Calculated properties

When the reaction In(CH3)2* → InCH3* + CH3* (decomposition of an adsorbed fragment; the group's CH3 moves to a surface Ge atom that is three or more bonds from its site, and its In atom bonds to a surface Ge atom that is two bonds from its site) at the two atoms of one dimer (Ge-In(CH3)2 and Ge-CH3) on otherwise clean Si(001)-(2×1) with a Ge top layer (2.36 nm² cell) is calculated with transition-state theory on rev-vdW-DF2//r²SCAN+rVV10 (remark: r2SCAN+rVV10 missed its lab check on barriers; a state with two lone dangling bonds may have a lower, spin-polarized form), the log10 of the rate constant of crossing the barrier in s⁻¹ (400 °C) is 11.5, the log10 of the rate constant of crossing the barrier in s⁻¹ (600 °C) is 11.7, the log10 of the rate constant of crossing the barrier in s⁻¹ (800 °C) is 11.9 and the log10 of the rate constant of crossing the barrier in s⁻¹ (1000 °C) is 12.0. When interstitial Cu in BN (F-43m) (charge +1, no free-carrier scattering) is calculated with r²SCAN + T-matrix and Boltzmann transport (remark: this method missed its lab check on dopants that give free carriers; the defect's scattering is probably a little low; may not be converged in the phonon mesh), the lattice thermal conductivity at 300 K (1e17 defects/cm³) is 809 W/(m K), the lattice thermal conductivity at 300 K (1e18 defects/cm³) is 774 W/(m K), the lattice thermal conductivity at 300 K (1e19 defects/cm³) is 603 W/(m K) and the lattice thermal conductivity at 300 K (1e20 defects/cm³) is 235 W/(m K). When the decomposition of surface-bound CH₃N(CH)CH₃ to surface-bound CH₃N(CH)CH₂ and hydrogen adatom on Ir(111) is calculated with harmonic transition-state theory on rev-vdW-DF2 (remark: this method missed its lab check on barriers), the log10 of the forward rate constant in s⁻¹ (200 °C) is 5.1, the log10 of the forward rate constant in s⁻¹ (300 °C) is 6.5, the log10 of the forward rate constant in s⁻¹ (400 °C) is 7.5 and the log10 of the backward rate constant in s⁻¹ (300 °C, per site at unit coverages) is 4.5. We ran DFT (r2SCAN) on vacancy-compensated In-doped Pca2₁ HfO₂, In on 12.5% of cation sites and vacancies on 3.12% of O sites (stress-free, one quasi-random Hf28In4O62 cell, uniform polarization reversal through the tetragonal structure) (remark: not checked against measurements; the tetragonal structure is no minimum here, so the path may pass by others) and found that its switching barrier is 66.3 meV per formula unit, its energy of the reversed state relative to the start, with the dopants left in place is 32.2 meV per formula unit and its spontaneous polarization (half the charge switched along c) is 41.1 μC/cm². We ran r²SCAN+rVV10 on wurtzite Al0.75Sc0.25N with Ga on 8.33% of the cation sites ((0001) film at +3% biaxial strain, one quasi-random Al32Sc12Ga4N48 cell) and found that its density is 3.513 g/cm³, its effective polar phonon frequency (perpendicular to c) is 580 cm-1 and its effective polar phonon frequency (along c) is 460 cm-1. We ran harmonic transition-state theory on optB88-vdW//rev-vdW-DF2 on the decomposition AlHCl* → AlCl* + H* over Al-terminated γ-TiAl(110) (remark: the same calculation in rev-vdW-DF2 missed its lab check on barriers; no saddle was found on the path) and found that its log10 of the forward rate constant in s⁻¹ (200 °C) is 12.6, its log10 of the forward rate constant in s⁻¹ (300 °C) is 12.9, its log10 of the forward rate constant in s⁻¹ (400 °C) is 13.0 and its log10 of the backward rate constant in s⁻¹ (300 °C, per site at unit coverages) is 8.5. We ran r²SCAN+rVV10 on one Zn atom on free-standing monolayer 1H-MoSe2 with one Mo vacancy (where it lands, in a periodic sheet of 80 atoms) and found that its highest filled level relative to the vacuum (on the atom's side) is -5.40 eV and its lowest empty level relative to the vacuum (on the atom's side) is -5.06 eV. When one CO2 molecule in borophosphosilicate glass with three B and two P to 14 Si (modelled as Si28B6P4O75) (at one cell's lowest site, centred 2.8 Å from the nearest atom of the undisturbed glass, closest contact O to O 2.78 Å, at rest) is calculated with r²SCAN+rVV10 (remark: the glass is a bond-switching model), the Bader charge of the molecule is -0.03 e, the longest bond length in the molecule is 1.168 Å, the largest displacement of an atom of the glass is 0.29 Å and the strain energy of the glass is 0.08 eV.